Computed values

We ran r2SCAN+SOC on Mg4IrAgGe2 [P-6m2] and found that its density of states within about 0.2 eV of the Fermi level is 0.213 states/eV per atom.
When MoHgInF6 [P312] is calculated with hybrid DFT (HSE06) (remark: doubtful: two programs disagree under PBEsol), the volume is 24 Å³ per atom.
When YLuPdZnO6 [R3] is calculated with DFT (PBEsol), the hole mass (harmonic mean over directions) is 1.594 m_e, the shear modulus (Hill average) is 43.93 GPa, the Young's modulus (Hill average) is 117.3 GPa, the highest zone-centre vibration of the computed cell is 623.1 cm⁻¹, the energy of mixing from Y2PdZnO6 and Lu2PdZnO6 in the R-3 structure is 0.805 meV/atom and the Poisson's ratio (Hill average) is 0.335.
When V2Mo3 [R-3m] is calculated with DFT (PBEsol), the lowest optical phonon at the zone centre (negative if imaginary) is 211.2 cm⁻¹.
We ran DFT (PBEsol) on LaSc4 [I4/mmm] (+1.2% uniaxial strain along [001]) and found that its density of states within about 0.2 eV of the Fermi level is 1.869 states/eV per atom.
When Li4RaSb2 [R-3m] (+0.5% biaxial strain in the (0001) plane) is calculated with hybrid DFT (HSE06), the volume is 26 Å³ per atom.
When TaNiP [P63/mmc] (on the lattice of HfNiP) is calculated with DFT (r2SCAN) (remark: doubtful: two programs disagree under PBEsol), the resistivity times mean free path, ρλ (in the basal plane) is 41.91 10⁻¹⁶ Ω m².
When CuPt-ordered Ga2PAs [R3m] is calculated with r2SCAN+D3(BJ), the calculated smallest direct gap is 1.500 eV. Measurements on GaP0.5As0.5 (alloy, F-43m) find a smallest direct gap of 2.04 eV (polycrystal, 1e+17 carriers per cm³, 300 K, electroreflectance).